Computed values

Task: estimate the HSE06 hybrid DFT result for a copper atom occupying a hafnium lattice site in HfZrO$_4$ (hafnium zirconium oxide) (space group P$\bar{1}$) (chemically ordered alloy).
Answer: shortest Cu–O bond length, q = -2 1.90 Å, off-center displacement of Cu (charge state -2) 0.68 Å, shortest Cu–O bond length, q = -3 1.93 Å and off-center displacement of Cu (charge state -3) 0.89 Å

Q: What does HSE06 hybrid DFT give for interstitial Cu in monoclinic ZrO2 (space group P21/c)?
A: The shortest Cu–O bond length, q = +3 is 1.80 Å, the shortest Cu–O bond length, q = +2 is 1.90 Å, the shortest Cu–O bond length, q = +1 is 1.90 Å and the shortest Cu–O bond length, q = -1 is 1.95 Å.

Q: What does r2SCAN meta-GGA give for a copper interstitial in YAG (Y$_3$Al$_5$O$_{12}$) (space group Ia$\bar{3}$d) (remark: this charge state isn't settled)?
A: The shortest Cu–O bond length, q = +3 is 1.81 Å.

Q: What does r2SCAN meta-GGA give for a copper atom occupying a titanium lattice site in rhombohedral BaTiO$_3$?
A: The shortest Cu–O bond length, q = -1 is 2.03 Å, the off-center displacement of Cu (charge state -1) is 0.11 Å, the shortest Cu–O bond length, q = -2 is 2.04 Å, the off-center displacement of Cu (charge state -2) is 0.10 Å, the shortest Cu–O bond length, q = -3 is 2.09 Å and the off-center displacement of Cu (charge state -3) is 0.04 Å.

Task: estimate the DD-RSH-CAM result for interstitial Cu in wurtzite BeO (space group P63mc).
Answer: shortest Cu–O bond length, q = +3 1.84 Å, shortest Cu–O bond length, q = +2 1.86 Å, shortest Cu–O bond length, q = +1 1.81 Å and shortest Cu–O bond length, q = -1 1.83 Å

Task: estimate the DD-RSH-CAM result for interstitial Cu in Si2ON2 (space group Cmc21).
Answer: shortest Cu–O bond length, q = +3 2.01 Å, shortest Cu–N bond length, q = +2 2.14 Å, shortest Cu–N bond length, q = +1 2.31 Å and shortest Cu–O bond length, q = -1 2.16 Å

Task: estimate the DD-RSH-CAM result for a copper interstitial in cubic Dy$_2$O$_3$ (remark: this charge state isn't settled).
Answer: shortest Cu–O bond length, q = -2 2.12 Å

Task: estimate the r2SCAN meta-GGA result for a copper interstitial in β-Ga$_2$O$_3$.
Answer: shortest Cu–O bond length, q = +3 1.85 Å, shortest Cu–O bond length, q = +2 1.78 Å and shortest Cu–O bond length, q = +1 1.80 Å

Task: estimate the HSE06 hybrid DFT result for a copper atom occupying a titanium lattice site in tetragonal PbTiO$_3$ (remark: this charge state isn't settled).
Answer: shortest Cu–O bond length, q = +1 1.94 Å, off-center displacement of Cu (charge state +1) 0.13 Å, shortest Cu–O bond length, q = -1 1.91 Å, off-center displacement of Cu (charge state -1) 0.06 Å, shortest Cu–O bond length, q = -2 2.01 Å and off-center displacement of Cu (charge state -2) 0.03 Å

Task: estimate the r2SCAN meta-GGA result for Cu on Ti's site in anatase TiO2 (space group I41/amd) (remark: this charge state isn't settled).
Answer: shortest Cu–O bond length, q = +3 1.84 Å, off-center displacement of Cu (charge state +3) 0.20 Å, shortest Cu–O bond length, q = +2 1.80 Å and off-center displacement of Cu (charge state +2) 0.42 Å

Q: What does r2SCAN meta-GGA give for a copper atom occupying a zinc lattice site in wurtzite ZnO (space group P6$_3$mc)?
A: The shortest Cu–O bond length, q = +1 is 1.92 Å, the off-center displacement of Cu (charge state +1) is 0.04 Å, the shortest Cu–O bond length, q = 0 is 1.93 Å, the off-center displacement of Cu (charge state 0) is 0.03 Å, the shortest Cu–O bond length, q = -1 is 1.99 Å and the off-center displacement of Cu (charge state -1) is 0.18 Å.

Q: What does DD-RSH-CAM give for interstitial Cu in WO3 (space group P21/c)?
A: The shortest Cu–O bond length, q = +3 is 1.76 Å, the shortest Cu–O bond length, q = +2 is 1.96 Å and the shortest Cu–O bond length, q = +1 is 2.23 Å.